* low-cristobalite SiO2 (101) facet carrying trimethylsilyloxy groups at 2.4/nm² and OH at 2.4/nm², C atom (in a molecule with no bond to the surface; bonded to 3 H and C) of intact adsorbed BuPO3H2, at a coverage of 0.61/nm²: HSE06 ΔSCF on r2SCAN+rVV10 geometries (remark: not checked against measurements; one of several forms of this termination) core-level C 1s binding-energy shift (relative to C bonded to 3 H and C in gaseous BuPO3H2) -0.54 eV
* Ru(0001), with a full layer of H in fcc hollows, C atom (in a molecule with no bond to the surface; bonded to 2 H, N and C; one of 2 alike) of intact adsorbed trimethyl(pyrrolidino)silane, coverage 0.99 per nm²: PBEsol ΔSCF on r2SCAN+rVV10 geometries (remark: not checked against measurements; the hole is probably overscreened in this small cell) core-level C 1s binding-energy shift (relative to C bonded to 2 H, N and C in gaseous SiMe3(NC4H8), after adding the adsorbate-free surface's work function) -1.02 eV
* fluorinated (001) surface of monoclinic HfO2 with a bridging F coverage of 7.6 nm⁻², C atom (bonded to H and 2 C; one of 5 alike) of intact adsorbed aniline, at a coverage of 0.95/nm²: PBEsol ΔSCF on r2SCAN+rVV10 geometries (remark: not checked against measurements; one of several forms of this termination; the surface is metastable, as it has a lower form) core-level C 1s binding-energy shift (relative to C bonded to H and 2 C in gaseous aniline, a mean over 5 such atoms) 0.18 eV
* O(2×1)/Mo(110) with threefold-hollow adsorption at θ_O = 0.5, C atom (bonded to H and 2 C; one of 5 alike) of intact adsorbed benzaldehyde, at a coverage of 0.89/nm²: RPBE ΔSCF on r2SCAN+rVV10 geometries (remark: not checked against measurements) core-level C 1s binding-energy shift (relative to C bonded to H and 2 C in gaseous benzaldehyde, a mean over 5 such atoms, after adding the adsorbate-free surface's work function) -1.82 eV
* bare, unpassivated (-111) surface of the monoclinic polymorph of ZrO2, C atom (bonded to 3 H and C; one of 2 alike) of intact adsorbed ZnEt2, at a coverage of 0.75/nm²: PBEsol ΔSCF on r2SCAN+rVV10 geometries (remark: not checked against measurements) core-level C 1s binding-energy shift (relative to C bonded to 3 H and C in gaseous ZnEt2) -0.73 eV
* fluorinated wurtzite ZnO(10-10), with 11.9 F per nm², C atom (bonded to 3 H and N; one of 4 alike) of intact adsorbed SiMe2(NMe2)2, coverage 0.75 per nm²: r2SCAN ΔSCF on r2SCAN+rVV10 geometries (remark: not checked against measurements; the surface is metastable, as it has a lower form; a bond of the surface opens) core-level C 1s binding-energy shift (relative to C bonded to 3 H and N in gaseous SiMe2(NMe2)2) 0.83 eV, initial-state part of the C 1s shift (relative to C bonded to 3 H and N in gaseous SiMe2(NMe2)2) 1.83 eV, final-state (screening) part of the C 1s shift (relative to C bonded to 3 H and N in gaseous SiMe2(NMe2)2) -1.00 eV
* bare Ir(111) surface, C atom (in C14H17Ru; bonded to H, 2 C and Ru, and to Ir of the surface) of the adsorbed product of the step Ru(EtCp)2 → C14H17Ru* + H* (Ru(EtCp)2 dissociates at a C-H bond of an ethyl's CH3), at a coverage of 0.98/nm²: RPBE ΔSCF on r2SCAN+rVV10 geometries (remark: not checked against measurements; the product may have lower forms) core-level C 1s binding-energy shift (relative to C bonded to H, 2 C and Ru in gaseous Ru(EtCp)2, the lower in binding energy of 2 such, after adding the adsorbate-free surface's work function) 0.21 eV
* hydroxyl-covered hexagonal La2O3(0001) bearing 10.0 OH groups per square nanometer, C atom (in C8H20N2OTa; bonded to N and 3 C) of the adsorbed product of the step O-Ta(NtBu)(NEt2)2* + H2O → O-Ta(NtBu)(NEt2)(OH)* + HNEt2 (earlier: Ta(NtBu)(NEt2)3 binds at O-H and loses NEt2 as HNEt2), at a coverage of 0.83/nm²: HSE06 ΔSCF on r2SCAN+rVV10 geometries (remark: not checked against measurements; one of several forms of this termination; the surface is metastable, as it has a lower form; the product may have lower forms; a little less sure, as it converged slowly) core-level C 1s binding-energy shift (relative to C bonded to N and 3 C in gaseous Ta(NtBu)(NEt2)3) -1.32 eV
* bare Si(100) slab with p(2×2) dimer buckling, C atom (in C5H5; bonded to H and 2 C; C-C 1.42 Å) of the adsorbed product of the step MgCp2 → Mg(C5H5)* + C5H5*, at a coverage of 0.85/nm²: PBEsol ΔSCF on r2SCAN+rVV10 geometries (remark: not checked against measurements; the product may have lower forms; less sure, as electrons probably drifted into a level that the hole pulls down) core-level C 1s binding-energy shift (relative to C bonded to H, 2 C and Mg in gaseous MgCp2) -0.76 eV
* bare Ge(100) slab with p(2×2) dimer buckling, C atom (bonded to 2 O and C) of intact adsorbed EtCOOH, at a coverage of 0.78/nm²: HSE06 ΔSCF on r2SCAN+rVV10 geometries (remark: not checked against measurements; less sure, as electrons probably drifted into a level that the hole pulls down) core-level C 1s binding-energy shift (relative to C bonded to 2 O and C in gaseous EtCOOH) -1.64 eV
* 4H-SiC in P63mc, Ga on Si's site next to Ti on Si's site, 4H polytype, charge -1, on the Si site with 4 C at 1.89 to 1.90 Å and the Si site with 4 C at 1.88 to 1.89 Å, atom: C with 2 Si at 1.83 Å, 1 Ti at 1.97 Å and 1 Ga at 2.01 Å, 2.0 Å from the defect: HSE06 ΔSCF on r2SCAN geometries (remark: such values missed their lab check) core-level C 1s binding-energy shift (relative to the same site in the perfect crystal) -1.26 eV, core-level C 1s binding-energy shift (relative to the mean over C's sites in the perfect crystal) -1.23 eV
* surface-hydroxylated anatase TiO2(001) (4.7 OH_t/nm²), C atom (in C4H12N2Ti; bonded to 3 H and N; one of 4 alike) of the adsorbed product of the step O-H* + O-Ti(NMe2)3* → (O)2Ti(NMe2)2* + HNMe2 (earlier: Ti(NMe2)4 binds at O-H and loses NMe2 as HNMe2), at a coverage of 0.78/nm²: HSE06 ΔSCF on r2SCAN+rVV10 geometries (remark: not checked against measurements; the real surface's full reconstruction is left out; the product may have lower forms) core-level C 1s binding-energy shift (relative to C bonded to 3 H and N in gaseous Ti(NMe2)4, a mean over 8 such atoms) 0.17 eV
* ZB InP, C–vacancy defect pair (CP–VP), charge 0, atom: C with 4 In at 2.18 to 2.26 Å, part of the defect: PBEsol ΔSCF on r2SCAN geometries (remark: such values missed their lab check; one k-point can split like atoms by about 0.3 eV) core-level C 1s binding-energy shift (relative to C on P's site at charge -1) 0.37 eV
* gaseous ethanethiol (EtSH), C atom (bonded to 3 H and C), molecule in isolation: CCSD(T) with a fixed core hole on r2SCAN+rVV10 geometries core-level C 1s binding-energy shift (relative to C bonded to 4 H in gaseous CH4) 0.05 eV
* HfZrO4 in Pc, C–Ga defect pair (CO–GaHf), polar orthorhombic phase, Hf and Zr in alternate (001) planes, charge +3, on the O site with 2 Zr at 2.04 to 2.16 Å and 1 Hf at 2.13 Å, atom: C with 3 O at 1.41 to 1.44 Å, 1 Ga at 1.94 Å, 1 Hf at 2.82 Å and 1 Zr at 2.84 Å, part of the defect: r2SCAN ΔSCF (remark: such values missed their lab check) core-level C 1s binding-energy shift (relative to C on O's site at charge -2) 8.78 eV, initial-state part of the C 1s shift (relative to C on O's site at charge -2) 7.64 eV, final-state (screening) part of the C 1s shift (relative to C on O's site at charge -2) 1.14 eV
* bare β-Si3N4(0001), C atom (in C5H5; bonded to H and 2 C, and to Si of the surface) of reacted MgCp2 (split into C5H5Mg (on N and Si) and C5H5 (on Si)), coverage 0.67 per nm²: r2SCAN ΔSCF on r2SCAN+rVV10 geometries (remark: not checked against measurements; the surface is metastable, as it has a lower form; other products may be lower) core-level C 1s binding-energy shift (relative to C bonded to H, 2 C and Mg in gaseous MgCp2) -0.47 eV, initial-state part of the C 1s shift (relative to C bonded to H, 2 C and Mg in gaseous MgCp2) 0.72 eV, final-state (screening) part of the C 1s shift (relative to C bonded to H, 2 C and Mg in gaseous MgCp2) -1.19 eV
* clean, distorted cubic TaN(100) surface, C atom (bonded to H, 2 C and Zr; one of 5 alike) of intact adsorbed ZrCp(NMe2)3, at a coverage of 0.65/nm²: r2SCAN ΔSCF on r2SCAN+rVV10 geometries (remark: not checked against measurements; the thin slab distorts; the surface is metastable, as it has a lower form; the slab is probably too thin, so it may be 0.4 eV off; the hole is probably overscreened in this small cell; a charge-transfer final state, so the main line may lie higher) core-level C 1s binding-energy shift (relative to C bonded to H, 2 C and Zr in gaseous ZrCp(NMe2)3, after adding the adsorbate-free surface's work function) -1.16 eV, final-state (screening) part of the C 1s shift (relative to C bonded to H, 2 C and Zr in gaseous ZrCp(NMe2)3, after adding the adsorbate-free surface's work function) -2.04 eV
* amorphous Al2O3 surface with OH at an areal density of 7.2 nm⁻², C atom (bonded to 3 H and N; one of 6 alike) of intact adsorbed SiH(NMe2)3, at a coverage of 0.90/nm²: PBEsol ΔSCF on r2SCAN+rVV10 geometries (remark: not checked against measurements; one small patch, and a learned potential made the glass; the surface is metastable, as it has a lower form) core-level C 1s binding-energy shift (relative to C bonded to 3 H and N in gaseous SiH(NMe2)3) 0.11 eV
* bare Rh(111) surface, C atom (in C4H9S; bonded to 2 H and 2 C; one of 2 alike) of reacted BuSH (split into C4H9S (on Rh) and H (on Rh)), at a coverage of 1.01/nm²: PBEsol ΔSCF on r2SCAN+rVV10 geometries (remark: not checked against measurements; other products may be lower) core-level C 1s binding-energy shift (relative to C bonded to 2 H and 2 C in gaseous BuSH, the lower in binding energy of 2 such, after adding the adsorbate-free surface's work function) -1.11 eV
* TiN(111), with a full layer of NH in the places of the next N, C atom (bonded to 3 H and O; one of 4 alike) of intact adsorbed Hf(OMe)4, coverage 1.08 per nm²: RPBE ΔSCF on r2SCAN+rVV10 geometries (remark: not checked against measurements; an idealized termination; the hole is probably overscreened in this small cell) core-level C 1s binding-energy shift (relative to C bonded to 3 H and O in gaseous Hf(OMe)4, after adding the adsorbate-free surface's work function) -3.29 eV
* bare Cu(111) surface, C atom (in C8H13Pt; bonded to 3 H and Pt; one of 2 alike) of the adsorbed product of the step Pt(MeCp)Me3 → Pt(MeCp)Me2* + Me*, at a coverage of 1.14/nm²: RPBE ΔSCF on r2SCAN+rVV10 geometries (remark: not checked against measurements; the product may have lower forms) core-level C 1s binding-energy shift (relative to C bonded to 3 H and Pt in gaseous Pt(MeCp)Me3, after adding the adsorbate-free surface's work function) -0.73 eV
* bare Pt(111) surface, C atom (in CH3; bonded to 3 H, and to Pt of the surface) of the adsorbed product of the step AlMe2(OiPr) → AlMe(OiPr)* + Me*, at a coverage of 0.94/nm²: RPBE ΔSCF on r2SCAN+rVV10 geometries (remark: not checked against measurements; the program warned about the relaxation's electronic state; the product may have lower forms) core-level C 1s binding-energy shift (relative to C bonded to 3 H and Al in gaseous AlMe2(OiPr), after adding the adsorbate-free surface's work function) -1.08 eV
* bare Co(0001) surface, C atom (bonded to 3 H and N; one of 6 alike) of intact adsorbed SiH(NMe2)3, at a coverage of 1.19/nm²: r2SCAN ΔSCF on r2SCAN+rVV10 geometries (remark: not checked against measurements; at best metastable, as a reacted form is lower; the hole is probably overscreened in this small cell) core-level C 1s binding-energy shift (relative to C bonded to 3 H and N in gaseous SiH(NMe2)3, after adding the adsorbate-free surface's work function) -0.14 eV, final-state (screening) part of the C 1s shift (relative to C bonded to 3 H and N in gaseous SiH(NMe2)3, after adding the adsorbate-free surface's work function) -1.65 eV
* AlN(10-10) with 1 ML of NH2 on Al and 1 ML of H on N (1 ML = one per top-layer atom of that element), C atom (in C2H3O2, which has no bond to the surface; bonded to 2 O and C) of reacted acetic acid (split into C2H3O2 (with no bond to the surface) and H (on N)), at a coverage of 1.08/nm²: PBEsol ΔSCF on r2SCAN+rVV10 geometries (remark: not checked against measurements; other products may be lower) core-level C 1s binding-energy shift (relative to C bonded to 2 O and C in gaseous AcOH) -3.23 eV
* bare a-InGaZnO4 surface, C atom (bonded to H and 2 C; one of 3 alike) of adsorbed InCp (with a ligand detached from its metal), at a coverage of 0.86/nm²: PBEsol ΔSCF on r2SCAN+rVV10 geometries (remark: not checked against measurements; one small patch, and a learned potential made the glass; partly dissociated, with a bond stretched by over 18%) core-level C 1s binding-energy shift (relative to C bonded to H, 2 C and In in gaseous InCp) -0.16 eV
* GaN(10-10) with 1 ML of OH on Ga and 1 ML of H on N (1 ML = one per top-layer atom of that element), C atom (in C3H9Si; bonded to 3 H and Si; one of 3 alike) of reacted SiMe3Cl (split into C3H10OSi (with OH from the slab, with no bond to the surface) and Cl (on Ga)), at a coverage of 1.01/nm²: HSE06 ΔSCF on r2SCAN+rVV10 geometries (remark: not checked against measurements; other products may be lower) core-level C 1s binding-energy shift (relative to C bonded to 3 H and Si in gaseous SiMe3Cl) -1.33 eV
* H-terminated Si0.5Ge0.5(100)-(2×1) (one H per dimer atom), C atom (in C2H2; bonded to H and C, and to Si of the surface) of reacted C2H2 (inserted into a surface Ge-Si bond), at a coverage of 0.82/nm²: r2SCAN ΔSCF on r2SCAN+rVV10 geometries (remark: not checked against measurements; one random arrangement of the alloy; other products may be lower; less sure, as electrons probably drifted into a level that the hole pulls down) core-level C 1s binding-energy shift (relative to C bonded to H and C in gaseous C2H2) -2.97 eV, final-state (screening) part of the C 1s shift (relative to C bonded to H and C in gaseous C2H2) -3.31 eV
* SiO2 on the polar faces of 4H-SiC, added C atom (bonded to 1 C at 1.47 Å and 3 Si at 1.78 to 1.84 Å; 6.6 Å into the 4H-SiC from the interface at the Si face (0001) of 4H-SiC) at interstitial C (charge -2; 6.6 Å into the 4H-SiC from the interface at the Si face (0001) of 4H-SiC) in a stack: r2SCAN ΔSCF on HSE06 geometries (remark: atoms' shifts narrowly missed their lab check; one small model of the interface) core-level C 1s binding-energy shift (relative to the mean line inside the 4H-SiC without the defect) -1.71 eV
* bare β-Ga2O3 (010) surface, C atom (bonded to H, N and C; one of 2 alike) of intact adsorbed pyridine, at a coverage of 0.73/nm²: r2SCAN ΔSCF on r2SCAN+rVV10 geometries (remark: not checked against measurements; the surface is metastable, as it has a lower form) core-level C 1s binding-energy shift (relative to C bonded to H, N and C in gaseous pyridine) 0.82 eV, initial-state part of the C 1s shift (relative to C bonded to H, N and C in gaseous pyridine) 2.14 eV, final-state (screening) part of the C 1s shift (relative to C bonded to H, N and C in gaseous pyridine) -1.32 eV
* bare W(110), C atom (in C8H24N4Ta; bonded to 3 H and N; C-N 1.47 Å; one of 6 alike) of reacted Ta(NMe2)5 (split into C8H24N4Ta (on W) and C2H6N (on W)), coverage 0.88 per nm²: r2SCAN ΔSCF on r2SCAN+rVV10 geometries (remark: not checked against measurements; other products may be lower) core-level C 1s binding-energy shift (relative to C bonded to 3 H and N in gaseous Ta(NMe2)5, after adding the adsorbate-free surface's work function) -0.44 eV
* bare (010) surface of NiSi (space group Pnma, b < a and b < c), C atom (bonded to H, 2 C and Co; one of 5 alike) of intact adsorbed CoCp2, at a coverage of 0.89/nm²: RPBE ΔSCF on r2SCAN+rVV10 geometries (remark: not checked against measurements; the thin slab distorts; the surface is metastable, as it has a lower form; partly dissociated, with a bond stretched by over 18%; a bond of the surface opens) core-level C 1s binding-energy shift (relative to C bonded to 4 H in gaseous CH4, after adding the adsorbate-free surface's work function) -1.69 eV
* bare GaAs(110) surface, C atom (bonded to H and 2 C; one of 5 alike) of intact adsorbed aniline, at a coverage of 0.74/nm²: PBEsol ΔSCF on r2SCAN+rVV10 geometries (remark: not checked against measurements; less sure, as electrons probably drifted into a level that the hole pulls down) core-level C 1s binding-energy shift (relative to C bonded to H and 2 C in gaseous aniline, a mean over 5 such atoms) -0.07 eV